Calculated properties

Within DFT (PBEsol), monoclinic IrSbTe (space group #14) is found to have a ΔH_f of -0.42 eV/atom.
ScNbO4 (space group I41/amd) was studied in WC (remark: doubtful: it includes the strain energy of another functional's geometry), where its ΔH_f equals -3.01 eV/atom.
Within vdW-DF3-opt1, tetragonal Sc4Rh3Cu (space group #123) is found to have a ΔH_f of -0.87 eV/atom.
Within DFT (PBEsol), Rh5Pt (space group P4/mmm) is found to have a ΔH_f of -0.01 eV/atom.
Within AM05, monoclinic Rb2LaSbTe3S (space group #6) (remark: doubtful: it includes the strain energy of another functional's geometry) is found to have a ΔH_f of -1.10 eV/atom.
Within DFT-LDA, SnSb2O6 (space group C2/c) is found to have a ΔH_f of -1.69 eV/atom.
Within r²SCAN+rVV10, Sc2YAlN4 (space group Cm) (remark: doubtful: it includes the strain energy of another functional's geometry) is found to have a ΔH_f of -1.89 eV/atom.
cubic SnO2 (space group #227) was studied in HSE06 hybrid DFT, where its ΔH_f equals -1.49 eV/atom. Measurements on SnO2 (rutile, P42/mnm) find a formation enthalpy of -138.8 kcal/mol.
Within r²SCAN+D3(BJ), monoclinic Cu3Al2GaSe6 (space group #5) is found to have a ΔH_f of -0.55 eV/atom.
Within HSE06 hybrid DFT, orthorhombic BaLaAlO4 (space group #74) is found to have a ΔH_f of -2.93 eV/atom.
Within DFT (PBEsol), rhombohedral Ca2ScBiO6 (space group #148) is found to have a ΔH_f of -2.53 eV/atom.
Within MACE-MPA-0 (machine-learned potential), cubic SiSe (space group #225) (remark: doubtful: it includes the strain energy of another functional's geometry) is found to have a ΔH_f of 0.08 eV/atom.
tetragonal Ta8AlP3 (space group #89) was studied in r2SCAN meta-GGA, where its ΔH_f equals -0.58 eV/atom.
cubic RuNiPtAl (space group #216) was studied in WC (remark: doubtful: it includes the strain energy of another functional's geometry), where its ΔH_f equals -0.21 eV/atom.
orthorhombic BaZn2O3 (space group #71) was studied in DFT (PBEsol), where its ΔH_f equals -1.90 eV/atom.
Within r2SCAN meta-GGA, trigonal ordered Zr0.5Ti0.5NiAuAl (space group #156) is found to have a ΔH_f of -0.59 eV/atom.
orthorhombic BaAg2SiO3Se (space group #35) was studied in MACE-MPA-0+D3(BJ) (machine-learned potential) (remark: doubtful: it relaxed to a cell whose proportions differ from the given one's by over 8%), where its ΔH_f equals -1.62 eV/atom.
Within r²SCAN+D3(BJ), NbSn2S2Se4 (space group P3m1) is found to have a ΔH_f of -0.44 eV/atom.
Within HSE06 hybrid DFT, rhombohedral KInI3 (space group #146) is found to have a ΔH_f of -1.06 eV/atom.
tetragonal CaNiSnGe2 (space group #107) was studied in SevenNet-l3i5 (machine-learned potential), where its ΔH_f equals -0.41 eV/atom.
Within MACE-MPA-0 (machine-learned potential), tetragonal Fe6Co2MnNi (space group #99) is found to have a ΔH_f of 0.02 eV/atom.
Within rev-vdW-DF2, trigonal Hf3Br2Cl4 (space group #156) is found to have a ΔH_f of -1.61 eV/atom.
trigonal Mg4BC (space group #164) (P-3m1 order with 0% unlike pairs) was studied in r²SCAN+D3(BJ) (remark: doubtful: it includes the strain energy of another functional's geometry), where its ΔH_f equals 0.25 eV/atom.
Within HSE06 hybrid DFT, hexagonal SrAgBi (space group #187) is found to have a ΔH_f of -0.65 eV/atom.
trigonal ordered InP0.5As0.375Sb0.125 (space group #156) was studied in r2SCAN meta-GGA, where its ΔH_f equals -0.33 eV/atom.
trigonal Hf3S2Se2Te2 (space group #156) was studied in TM (remark: doubtful: it includes the strain energy of another functional's geometry), where its ΔH_f equals -1.29 eV/atom.
tetragonal In3P2As (space group #119) was studied in r2SCAN meta-GGA, where its ΔH_f equals -0.38 eV/atom.
Within DFT-LDA, trigonal VZrPt2S8 (space group #156) (remark: doubtful: it includes the strain energy of another functional's geometry) is found to have a ΔH_f of -0.98 eV/atom.
In3GaBAs5 (space group R3m) was studied in PET-OMat-S (machine-learned potential), where its ΔH_f equals 0.00 eV/atom.
Within r2SCAN meta-GGA, trigonal SnMo3S2Te6 (space group #156) (remark: doubtful: it includes the strain energy of another functional's geometry) is found to have a ΔH_f of -0.29 eV/atom.
tetragonal MgZnCu2N (space group #123) was studied in HSE06 hybrid DFT (remark: doubtful: it includes the strain energy of another functional's geometry), where its ΔH_f equals 0.34 eV/atom.
NaAlTe2 (space group I-42d) was studied in PBEsol+D3(BJ) (remark: doubtful: it relaxed to a cell whose proportions differ from the given one's by over 8%), where its ΔH_f equals -0.56 eV/atom.